The 10 O atoms (those within 4 Å of the defect) at an O vacancy (charge 0; the missing O was bonded to 1 In, 2 Ga and 1 Zn; nearest metals Ga at 1.5 Å, Zn at 1.7 Å, Ga at 2.4 Å, In at 2.5 Å and In at 3.5 Å) in a-InGaZnO₄ obtained at a quenching rate of 270 K ps⁻¹ was studied in r2SCAN (remark: not checked against measurements; a learned potential made the glass), where its site-averaged initial-state O 1s CLBE shift relative to the same sites without the defect equals -0.02 eV.

Within PBEsol on HSE06 geometries, the model's 3 O atoms bonded to three Hf and one Al in the amorphous HfO2 in a stack of Al-doped HfO2/SiO2 on Si(001) (remark: atoms' shifts narrowly missed their lab check; one small model of the interface; includes this model's interface dipole) is found to have an initial-state ⟨ΔBE⟩ of O 1s vs. the interior average of the amorphous SiO₂ on top of the channel of 0.41 eV, a lowest initial-state O 1s chemical shift referenced to the average binding energy in the interior of the amorphous SiO₂ on the upper channel surface of 0.29 eV and an upper end of the range of initial-state oxygen 1s XPS shifts from the mean peak position inside the amorphous SiO₂ covering the channel's top face of 0.53 eV.

Within r2SCAN, the 14 non-hydroxyl O atoms (those within 4 Å of the defect) at interstitial H (charge -1; as a hydroxyl; nearest metals In at 2.5 Å, In at 2.7 Å, Zn at 2.8 Å, Zn at 2.8 Å and In at 2.9 Å) in In-Ga-Zn oxide (amorphous, 2:1:1 metal atomic ratio) (remark: not checked against measurements; a learned potential made the glass; the structure isn't a minimum in HSE06; metals trap two of the electrons, and in HSE06 such forms are almost never as stable as charge +1; includes a lasting rearrangement of the glass; without the cell's charged background, about 0.2 eV higher per unit of positive charge) is found to have a site-averaged initial-state O 1s CLBE shift relative to the same sites without the defect of 0.19 eV.

The 12 O atoms (those within 4 Å of the defect) at an O vacancy holding one H (charge -1; as H on metal; the missing O was bonded to 3 In and 1 Ga; nearest metals Ga at 1.6 Å, In at 2.3 Å, In at 2.6 Å, In at 3.0 Å and In at 3.6 Å) in amorphous In-Ga oxide (In:Ga = 3:1) was studied in r2SCAN (remark: not checked against measurements; a learned potential made the glass; it may ionize in a larger cell; metals trap two of the electrons, and in HSE06 such forms are almost never as stable as charge +1; without the cell's charged background, about 0.2 eV higher per unit of positive charge), where its site-averaged initial-state O 1s CLBE shift relative to the same sites without the defect equals -0.05 eV.

The 17 O atoms (those within 4 Å of the defect) at an O vacancy holding one H (charge -1; as H on metal; the missing O was bonded to 3 Ga; nearest metals Ga at 1.3 Å, Ga at 1.6 Å, Ga at 2.6 Å, Ga at 3.5 Å and Ga at 3.5 Å) in glassy Ga₂O₃ was studied in r2SCAN (remark: not checked against measurements; a learned potential made the glass; metals trap two of the electrons, and in HSE06 such forms are almost never as stable as charge +1; without the cell's charged background, about 0.2 eV higher per unit of positive charge), where its site-averaged initial-state O 1s CLBE shift relative to the same sites without the defect equals -0.26 eV.

The 12 O atoms (those within 4 Å of the defect) at an O vacancy (charge 0; the missing O was bonded to 1 In, 1 Ga and 2 Zn; nearest metals Ga at 1.5 Å, In at 2.0 Å, Zn at 2.1 Å, Zn at 2.8 Å and Zn at 2.9 Å) in amorphous In-Ga-Zn oxide (In:Ga:Zn = 5:1:6) was studied in r2SCAN (remark: not checked against measurements; a learned potential made the glass), where its site-averaged initial-state O 1s CLBE shift relative to the same sites without the defect equals -0.11 eV.

The 99 O atoms in amorphous In-Ga-Zn oxide (In:Ga:Zn = 1:2:1) (defect-free, quenched sample 1) was studied in r2SCAN (remark: not checked against measurements; a learned potential made the glass), where its initial-state O 1s core-electron binding energy (CEBE) relative to the mean of all O atoms, averaged across the 4 with bonds to 2 In and 2 Ga equals 0.24 eV, its mean initial-state ΔE_B(O 1s) of the 3 atoms bonded to 2 In, 1 Ga and 1 Zn (vs. mean of all O) equals 0.02 eV, its initial-state O 1s core-electron binding energy (CEBE) relative to the mean of all O atoms, averaged across the 14 with bonds to 1 In and 2 Ga equals 0.15 eV, its mean initial-state ΔE_B(O 1s) of the 9 atoms bonded to 1 In, 2 Ga and 1 Zn (vs. mean of all O) equals 0.11 eV, its initial-state O 1s core-electron binding energy (CEBE) relative to the mean of all O atoms, averaged across the 3 with bonds to 1 In and 3 Ga equals 0.08 eV and its mean initial-state ΔE_B(O 1s) of the 10 atoms bonded to 1 In, 1 Ga and 1 Zn (vs. mean of all O) equals -0.32 eV.

The 11 O atoms (those within 4 Å of the defect) at interstitial H (charge -1; as H on metal; nearest metals Zn at 1.7 Å, In at 2.0 Å, Zn at 2.4 Å, Ga at 3.2 Å and In at 3.2 Å) in amorphous In-Ga-Zn oxide (In:Ga:Zn = 4:2:3) was studied in r2SCAN (remark: not checked against measurements; a learned potential made the glass; usually not the lowest form at this charge; without the cell's charged background, about 0.2 eV higher per unit of positive charge), where its site-averaged initial-state O 1s CLBE shift relative to the same sites without the defect equals -0.22 eV.

The 13 non-hydroxyl O atoms (those within 4 Å of the defect) at interstitial H (charge -1; as a hydroxyl; nearest metals Ga at 2.4 Å, Ga at 2.5 Å, In at 2.6 Å, Zn at 3.0 Å and In at 3.1 Å) in In-Ga-Zn oxide (amorphous, 5:1:3 metal atomic ratio) was studied in r2SCAN (remark: not checked against measurements; a learned potential made the glass; it may ionize in a larger cell; metals trap two of the electrons, and in HSE06 such forms are almost never as stable as charge +1; includes a lasting rearrangement of the glass; without the cell's charged background, about 0.2 eV higher per unit of positive charge), where its site-averaged initial-state O 1s CLBE shift relative to the same sites without the defect equals 0.09 eV.

The 12 O atoms (those within 4 Å of the defect) at an O vacancy (charge 0; the missing O was bonded to 1 In, 1 Ga and 2 Zn; nearest metals Zn at 1.8 Å, Ga at 2.1 Å, In at 2.5 Å, Zn at 2.6 Å and Zn at 2.9 Å) in In-Ga-Zn oxide (amorphous, 1:1:2 metal atomic ratio) was studied in r2SCAN (remark: not checked against measurements; a learned potential made the glass), where its site-averaged initial-state O 1s CLBE shift relative to the same sites without the defect equals 0.03 eV.

The 11 O atoms (those within 4 Å of the defect) at an O vacancy holding one H (charge -1; as H on metal; the missing O was bonded to 1 Ga and 3 Zn; nearest metals Zn at 1.4 Å, Zn at 1.9 Å, Zn at 2.0 Å, Ga at 2.3 Å and Zn at 3.3 Å) in amorphous Ga-Zn oxide (Ga:Zn = 1:5) was studied in r2SCAN (remark: not checked against measurements; a learned potential made the glass; it may ionize in a larger cell; metals trap two of the electrons, and in HSE06 such forms are almost never as stable as charge +1; without the cell's charged background, about 0.2 eV higher per unit of positive charge), where its site-averaged initial-state O 1s CLBE shift relative to the same sites without the defect equals -0.14 eV.

The 12 O atoms (those within 4 Å of the defect) at an O vacancy (charge 0; the missing O was bonded to 3 In and 1 Ga; nearest metals In at 1.4 Å, Ga at 2.1 Å, In at 2.3 Å, In at 2.6 Å and Zn at 3.3 Å) in In-Ga-Zn oxide (amorphous, 3:2:1 metal atomic ratio) was studied in r2SCAN (remark: not checked against measurements; a learned potential made the glass; it may ionize in a larger cell), where its site-averaged initial-state O 1s CLBE shift relative to the same sites without the defect equals 0.11 eV.

Within r2SCAN, the 12 non-hydroxyl O atoms (those within 4 Å of the defect) at interstitial H (charge +1; as a hydroxyl; nearest metals Zn at 2.5 Å, Zn at 2.5 Å, Zn at 2.5 Å, Zn at 2.6 Å and Zn at 2.7 Å) in amorphous ternary oxide containing indium and zinc in a mole ratio of 1 to 5 (remark: not checked against measurements; a learned potential made the glass; without the cell's charged background, about 0.2 eV higher per unit of positive charge) is found to have a site-averaged initial-state O 1s CLBE shift relative to the same sites without the defect of 0.13 eV.

The 14 non-hydroxyl O atoms (those within 4 Å of the defect) at interstitial H (charge -1; as a hydroxyl; nearest metals Zn at 2.3 Å, Zn at 2.4 Å, Ga at 2.5 Å, Ga at 2.6 Å and In at 2.6 Å) in In-Ga-Zn oxide (amorphous, 3:1:1 metal atomic ratio) was studied in r2SCAN (remark: not checked against measurements; a learned potential made the glass; it may ionize in a larger cell; metals trap two of the electrons, and in HSE06 such forms are almost never as stable as charge +1; without the cell's charged background, about 0.2 eV higher per unit of positive charge), where its site-averaged initial-state O 1s CLBE shift relative to the same sites without the defect equals -0.11 eV.

Within r2SCAN, the 11 O atoms (those within 4 Å of the defect) at an O vacancy (charge +2; the missing O was bonded to 2 Ga and 1 Zn; nearest metals Zn at 2.6 Å, Ga at 3.0 Å, Zn at 3.1 Å, Ga at 3.1 Å and In at 3.1 Å) in In-Ga-Zn oxide (amorphous, 1:1:4 metal atomic ratio) (remark: not checked against measurements; a learned potential made the glass; includes a lasting rearrangement of the glass; without the cell's charged background, about 0.2 eV higher per unit of positive charge) is found to have a site-averaged initial-state O 1s CLBE shift relative to the same sites without the defect of 0.00 eV.

The model's 2 O atoms bonded to one Al and one H in the amorphous Al2O3 in a stack of amorphous Al2O3 on monolayer WSe2 was studied in PBEsol on HSE06+D3(BJ) geometries (remark: atoms' shifts narrowly missed their lab check; one small model of the interface), where its mean initial-state ΔBE(O 1s) relative to the a-Al₂O₃ interior average equals -0.29 eV, its minimum O 1s binding-energy shift in the initial-state approximation, referenced to the mean line inside the amorphous Al₂O₃ layer equals -0.37 eV and its maximum initial-state O 1s binding energy minus the corresponding average inside the amorphous Al₂O₃ equals -0.20 eV.

Within PBEsol on HSE06 geometries, the model's 11 O atoms bonded to two Zr and one Si in the amorphous SiO2 in a stack of bilayer of a-ZrO₂ on top of a-SiO₂ (remark: atoms' shifts narrowly missed their lab check; one small model of the interface; includes this model's interface dipole) is found to have a mean initial-state ΔBE(O 1s) relative to the a-ZrO₂ interior average of 0.17 eV, a minimum O 1s binding-energy shift in the initial-state approximation, referenced to the mean line inside the amorphous ZrO₂ layer of -0.05 eV and a maximum initial-state O 1s binding energy minus the corresponding average inside the amorphous ZrO₂ of 0.59 eV.

Within r2SCAN, the 12 O atoms (those within 4 Å of the defect) at an O vacancy (charge 0; the missing O was bonded to 1 In and 3 Zn; nearest metals Zn at 1.6 Å, Zn at 1.8 Å, In at 1.9 Å, Zn at 3.1 Å and Zn at 3.2 Å) in amorphous ternary oxide containing indium and zinc in a mole ratio of 1 to 3 (remark: not checked against measurements; a learned potential made the glass; it may ionize in a larger cell) is found to have a site-averaged initial-state O 1s CLBE shift relative to the same sites without the defect of -0.02 eV.

Within r2SCAN, the 13 O atoms (those within 4 Å of the defect) at an O vacancy (charge +2; the missing O was bonded to 2 In and 2 Zn; nearest metals In at 2.0 Å, Zn at 2.4 Å, In at 2.7 Å, Zn at 2.8 Å and In at 3.4 Å) in In-Ga-Zn oxide (amorphous, 4:1:1 metal atomic ratio) (remark: not checked against measurements; a learned potential made the glass; includes a lasting rearrangement of the glass; without the cell's charged background, about 0.2 eV higher per unit of positive charge) is found to have a site-averaged initial-state O 1s CLBE shift relative to the same sites without the defect of 0.21 eV.

Within PBEsol on r2SCAN geometries, the model's 3 O atoms bonded to two Pt and one Si in the amorphous SiO2 in a stack of a-SiO₂ between platinum (111) contacts (remark: atoms' shifts narrowly missed their lab check; one small model of the interface; the stack has a lower, rebuilt form; the shift's zero is unsure by a few tenths of an eV) is found to have an average initial-state contribution to the O 1s binding-energy shift, measured from the mean line 3 to 5.5 Å into the amorphous SiO₂ from the metal of 0.62 eV, a lowest oxygen 1s core-level binding-energy shift (initial state) from the average over the amorphous SiO₂ region 3 to 5.5 Å from the metal of 0.44 eV and a highest O 1s binding energy shift in the initial-state approximation, relative to the average binding energy in amorphous SiO₂ at 3–5.5 Å from the metal of 0.83 eV.

The 12 O atoms (those within 4 Å of the defect) at an O vacancy (charge +2; the missing O was bonded to 1 In and 3 Zn; nearest metals Zn at 1.9 Å, In at 2.1 Å, Zn at 2.2 Å, Zn at 3.1 Å and Zn at 3.2 Å) in amorphous ternary oxide containing indium and zinc in a mole ratio of 1 to 1 was studied in r2SCAN (remark: not checked against measurements; a learned potential made the glass; without the cell's charged background, about 0.2 eV higher per unit of positive charge), where its site-averaged initial-state O 1s CLBE shift relative to the same sites without the defect equals 0.09 eV.

The model's 7 O atoms bonded to three Mo and one Hf in the monoclinic HfO2(010) in a stack of Mo(110)/m-HfO₂(010)/Mo(110) MIM structure with 5.6 added oxygen atoms per nm² was studied in PBEsol on r2SCAN geometries (remark: atoms' shifts narrowly missed their lab check; one small model of the interface; the shift's zero is unsure by a few tenths of an eV), where its mean ΔE_B(O 1s) (initial state, relative to mean E_B at 3–5.5 Å from the metal in monoclinic HfO₂(010)) equals 0.71 eV, its min ΔE_init(O 1s) relative to the mean binding energy 3–5.5 Å from the metal in monoclinic HfO₂(010) equals 0.61 eV and its highest O 1s binding energy shift excluding final-state effects, measured from the average line 3 to 5.5 Å away from the metal in monoclinic HfO₂(010) equals 0.83 eV.

The model's 41 O atoms bonded to three Zr in the amorphous ZrO2 in a stack of bilayer of a-ZrO₂ on top of a-Al₂O₃ was studied in PBEsol on HSE06 geometries (remark: atoms' shifts narrowly missed their lab check; one small model of the interface), where its mean initial-state ΔBE(O 1s) relative to the a-ZrO₂ interior average equals -0.04 eV, its minimum O 1s binding-energy shift in the initial-state approximation, referenced to the mean line inside the amorphous ZrO₂ layer equals -0.39 eV and its maximum initial-state O 1s binding energy minus the corresponding average inside the amorphous ZrO₂ equals 0.43 eV.